DFT results

## C10H4O2Se4 [P-1, triclinic], same cell size and shape as C10H4O2S4
DFT-LDA results
hole mass (harmonic mean over directions): 2.151 m_e

## MgLa2ZrO6 [R-3], +1.5% biaxial strain in the (0001) plane, other dimensions held
r2SCAN+rVV10 results
hole mass (harmonic mean over directions): 1.139 m_e
energy relative to the unstrained cell: 6.887 meV/atom
mean in-plane stress, positive in tension: 5.856 GPa

## Ba2ZrGeO6 [P4/mmm, tetragonal]
r2SCAN meta-GGA results
hole mass (harmonic mean over directions): 1.494 m_e
median energy of the optical transitions: 9.450 eV

## ordered In0.1Ga0.1Al0.8As0.4P0.6 [Pm, monoclinic], (001) biaxial strain, ε = +0.75%
WC results
hole mass (harmonic mean over directions): 0.284 m_e

## Ba3NiNb2O9 [P-3m1, trigonal], ε_[11-20] = -0.75%, uniaxial
GGA-PBEsol results
remark: doubtful
hole mass (harmonic mean over directions): 3.196 m_e

## AgC4N3 [Ima2, orthorhombic], (010) biaxial strain, ε = +0.8%
r2SCAN+D3(BJ) results
remark: doubtful
hole mass (harmonic mean over directions): 2.415 m_e

## Al5Ga2P6As [R3m, rhombohedral], P = 2 GPa
r2SCAN meta-GGA results
hole mass (harmonic mean over directions): 0.403 m_e

## ordered Ge0.75Sn0.25S0.5Se0.5 [Pmm2, orthorhombic]
TASK results
remark: doubtful: the gap is so narrow that the bands may be inverted
hole mass (harmonic mean over directions): 0.107 m_e

## MgIn2SiN4 [I-42m, tetragonal], (001) biaxial strain, ε = +2.4%
GGA-PBEsol results
hole mass (harmonic mean over directions): 0.843 m_e
energy relative to the unstrained cell: 6.662 meV/atom
mean in-plane stress, positive in tension: 3.419 GPa

## YScGaN3 [Imm2, orthorhombic], P = 5 GPa
LAK results
hole mass (harmonic mean over directions): 0.513 m_e

## C10H10Cl2HgN6O2 [P-1, triclinic]
r2SCAN+D3(BJ)-ATM results
remark: doubtful
hole mass (harmonic mean over directions): 2.079 m_e

## TlBr2I [P63/mmc, hexagonal]
GGA-PBEsol results
hole mass (harmonic mean over directions): 1.704 m_e
elastic constant C11: 10.19 GPa
elastic constant C12: 9.26 GPa
elastic constant C13: 13.47 GPa
elastic constant C33: 26.52 GPa

## KHBr2 [I4/mcm, tetragonal]
GGA-PBEsol results
hole mass (harmonic mean over directions): 0.972 m_e
shear modulus (Hill average): 7.21 GPa
Young's modulus (Hill average): 18.29 GPa
elastic constant C11: 26.25 GPa
elastic constant C12: 13.67 GPa

## LiNbO2 [P63/mmc, hexagonal], ε_[11-20] = -3.6%, uniaxial
GGA-PBEsol results
hole mass (harmonic mean over directions): 0.700 m_e
energy relative to the unstrained cell: 17.25 meV/atom
uniaxial stress, positive in tension: -16.33 GPa

## sulvanite-type Cu3TaS4
revTPSS results
hole mass (harmonic mean over directions): 0.808 m_e

## K2NiF4-type Ca2SiO4, P = 8 GPa
GLLB-SC results
hole mass (harmonic mean over directions): 1.258 m_e